reduced-density amorphous InGaZnO₄ (ρ = 4.75 g cm⁻³), H atom (neighbours Zn at 1.65 Å (which has 3 O), Zn at 1.68 Å (4 O); nearest O at 2.56 and 2.68 Å) at an O vacancy holding one H (charge +1; as H on metal; the missing O was bonded to 1 In, 1 Ga and 2 Zn; nearest metals Zn at 1.7 Å, Zn at 1.9 Å, Ga at 2.2 Å, In at 2.5 Å and Zn at 3.1 Å)
functional: DFT (r2SCAN)
remark: such values missed their lab check, which had only other elements; a learned potential made the glass
electric quadrupole coupling constant C_Q of the ²H nucleus: 0.074 MHz
electric field gradient asymmetry parameter: 0.30

amorphous In-Ga-Zn-O (In:Ga:Zn = 3:1:1), H atom (neighbours Zn at 1.67 Å (which has 4 O), In at 1.94 Å (5 O); nearest O at 2.76 and 2.77 Å) at interstitial H (charge -1; as H on metal; nearest metals Zn at 1.7 Å, In at 1.9 Å, In at 3.0 Å, In at 3.3 Å and Ga at 3.4 Å)
functional: DFT (r2SCAN)
remark: such values missed their lab check, which had only other elements; a learned potential made the glass; usually not the lowest form at this charge
electric quadrupole coupling constant C_Q of the ²H nucleus: 0.063 MHz
electric field gradient asymmetry parameter: 0.27

a-In-Zn-O (cation ratio In:Zn = 1:3), H atom (neighbours Zn at 1.59 Å (which has 3 O), Zn at 1.72 Å (4 O); nearest O at 2.71 and 2.73 Å; H at 2.17 Å) at an O vacancy holding two H (charge 0; as two H on metals; the missing O was bonded to 2 In and 2 Zn; nearest metals Zn at 1.9 Å, Zn at 2.3 Å, In at 2.4 Å, In at 2.6 Å and Zn at 2.7 Å)
functional: DFT (r2SCAN)
remark: such values missed their lab check, which had only other elements; a learned potential made the glass; includes a lasting rearrangement of the glass; the sign means little, as η is near 1
electric quadrupole coupling constant C_Q of the ²H nucleus: 0.051 MHz
electric field gradient asymmetry parameter: 0.93

amorphous In-Ga-Zn-O (In:Ga:Zn = 1:2:1), H atom (neighbours Ga at 1.74 Å (which has 3 O), In at 1.90 Å (5 O); nearest O at 2.46 and 2.52 Å) at an O vacancy holding one H (charge +1; as H on metal; the missing O was bonded to 1 In and 2 Ga; nearest metals Ga at 1.9 Å, In at 2.0 Å, Ga at 2.9 Å, In at 3.1 Å and Zn at 3.3 Å)
functional: DFT (r2SCAN)
remark: such values missed their lab check, which had only other elements; a learned potential made the glass; includes a lasting rearrangement of the glass
electric quadrupole coupling constant C_Q of the ²H nucleus: 0.074 MHz
electric field gradient asymmetry parameter: 0.03

amorphous In-Ga-Zn-O (In:Ga:Zn = 4:2:3), H atom (of a hydroxyl; nearest O at 0.993 and 1.68 Å; its O has Zn at 2.02 Å (which has 4 O), Zn at 2.05 Å (4 O), In at 2.30 Å (6 O)) at interstitial H (charge +1; as a hydroxyl; nearest metals Zn at 2.3 Å, Zn at 2.4 Å, In at 2.7 Å, In at 2.8 Å and Ga at 2.9 Å)
functional: HSE06 on r2SCAN geometries
remark: such values missed their lab check, which had only other elements; a learned potential made the glass; the structure isn't a minimum in HSE06; includes a lasting rearrangement of the glass
electric quadrupole coupling constant C_Q of the ²H nucleus: 0.209 MHz
electric field gradient asymmetry parameter: 0.05

amorphous Ga2O3, H atom (neighbours Ga at 1.54 Å (which has 3 O); nearest O at 2.57 and 2.65 Å) at interstitial H (charge -1; as H on metal; nearest metals Ga at 1.5 Å, Ga at 2.7 Å, Ga at 2.9 Å, Ga at 3.1 Å and Ga at 3.4 Å)
functional: HSE06 on r2SCAN geometries
remark: such values missed their lab check, which had only other elements; a learned potential made the glass; usually not the lowest form at this charge
electric quadrupole coupling constant C_Q of the ²H nucleus: 0.080 MHz
electric field gradient asymmetry parameter: 0.10

amorphous In-Ga-Zn oxide (In:Ga:Zn = 5:1:3), H atom (neighbours In at 1.89 Å (which has 5 O), In at 1.93 Å (5 O), In at 2.31 Å (5 O); nearest O at 2.53 and 2.57 Å) at an O vacancy holding one H (charge +1; as H on metal; the missing O was bonded to 3 In and 1 Zn; nearest metals Zn at 1.6 Å, In at 2.1 Å, In at 2.6 Å, Zn at 3.0 Å and In at 3.0 Å)
functional: LAK on r2SCAN geometries
remark: such values missed their lab check, which had only other elements; a learned potential made the glass
electric quadrupole coupling constant C_Q of the ²H nucleus: 0.040 MHz
electric field gradient asymmetry parameter: 0.52

amorphous In-Ga-Zn oxide (In:Ga:Zn = 4:1:1), H atom (neighbours In at 1.79 Å (which has 4 O), In at 2.39 Å (5 O); nearest O at 2.62 and 2.63 Å) at an O vacancy holding one H (charge +1; as H on metal; the missing O was bonded to 4 In; nearest metals In at 2.0 Å, In at 2.3 Å, In at 2.6 Å, In at 2.6 Å and In at 3.5 Å)
functional: LAK on r2SCAN geometries
remark: such values missed their lab check, which had only other elements; a learned potential made the glass
electric quadrupole coupling constant C_Q of the ²H nucleus: 0.056 MHz
electric field gradient asymmetry parameter: 0.10

amorphous In-Ga-Zn-O (In:Ga:Zn = 1:1:2), H atom (of a hydroxyl; nearest O at 0.971 and 2.19 Å; its O has In at 2.17 Å (which has 5 O), Zn at 2.26 Å (6 O), In at 2.27 Å (5 O)) at interstitial H (charge +1; as a hydroxyl; nearest metals In at 2.5 Å, In at 2.6 Å, Zn at 2.7 Å, In at 2.8 Å and Zn at 2.8 Å)
functional: HSE06 on r2SCAN geometries
remark: such values missed their lab check, which had only other elements; a learned potential made the glass
electric quadrupole coupling constant C_Q of the ²H nucleus: 0.286 MHz
electric field gradient asymmetry parameter: 0.04

amorphous In-Ga-Zn oxide (In:Ga:Zn = 2:1:3), H atom (neighbours Zn at 1.74 Å (which has 3 O), In at 1.79 Å (4 O); nearest O at 2.54 and 2.85 Å) at an O vacancy holding one H (charge +1; as H on metal; the missing O was bonded to 2 In and 2 Zn; nearest metals In at 1.9 Å, Zn at 1.9 Å, In at 2.4 Å, Zn at 2.4 Å and Zn at 3.7 Å)
functional: HSE06 on r2SCAN geometries
remark: such values missed their lab check, which had only other elements; a learned potential made the glass
electric quadrupole coupling constant C_Q of the ²H nucleus: 0.063 MHz
electric field gradient asymmetry parameter: 0.34

amorphous In-Ga-Zn-O (In:Ga:Zn = 3:1:2), H atom (neighbours Ga at 1.71 Å (which has 5 O), In at 2.18 Å (3 O); nearest O at 2.56 and 2.67 Å) at an O vacancy holding two H (charge 0; as two H on metals; the missing O was bonded to 2 In and 1 Ga; nearest metals In at 1.8 Å, Ga at 2.1 Å, In at 2.4 Å, Ga at 3.1 Å and Zn at 3.4 Å)
functional: HSE06 on r2SCAN geometries
remark: such values missed their lab check, which had only other elements; a learned potential made the glass; includes a lasting rearrangement of the glass
electric quadrupole coupling constant C_Q of the ²H nucleus: 0.057 MHz
electric field gradient asymmetry parameter: 0.21

amorphous In-Ga-Zn-O (In:Ga:Zn = 2:1:2), H atom (neighbours Ga at 1.69 Å (which has 4 O), In at 1.94 Å (6 O); nearest O at 2.27 and 2.54 Å) at interstitial H (charge -1; as H on metal; nearest metals Ga at 1.7 Å, In at 1.9 Å, In at 3.0 Å, Ga at 3.0 Å and In at 3.2 Å)
functional: LAK on r2SCAN geometries
remark: such values missed their lab check, which had only other elements; a learned potential made the glass; usually not the lowest form at this charge
electric quadrupole coupling constant C_Q of the ²H nucleus: 0.052 MHz
electric field gradient asymmetry parameter: 0.58

amorphous In-Ga-Zn-O (In:Ga:Zn = 1:3:2), H atom (neighbours Ga at 1.72 Å (which has 3 O), Ga at 1.74 Å (3 O); nearest O at 2.66 and 2.68 Å) at an O vacancy holding one H (charge +1; as H on metal; the missing O was bonded to 1 In and 2 Ga; nearest metals Ga at 1.9 Å, Ga at 1.9 Å, In at 2.7 Å, Zn at 3.4 Å and In at 3.5 Å)
functional: DFT (r2SCAN)
remark: such values missed their lab check, which had only other elements; a learned potential made the glass
electric quadrupole coupling constant C_Q of the ²H nucleus: 0.070 MHz
electric field gradient asymmetry parameter: 0.27

a-In-Ga-O (cation ratio In:Ga = 1:1), H atom (neighbours In at 1.81 Å (which has 4 O), In at 1.97 Å (4 O); nearest O at 2.69 and 2.74 Å) at an O vacancy holding one H (charge -1; as H on metal; the missing O was bonded to 3 In; nearest metals In at 1.6 Å, In at 2.1 Å, Ga at 3.1 Å, In at 3.5 Å and In at 3.6 Å)
functional: DFT (r2SCAN)
remark: such values missed their lab check, which had only other elements; a learned potential made the glass; it may ionize in a larger cell; metals trap two of the electrons, and in HSE06 such forms are almost never as stable as charge +1
electric quadrupole coupling constant C_Q of the ²H nucleus: 0.064 MHz
electric field gradient asymmetry parameter: 0.17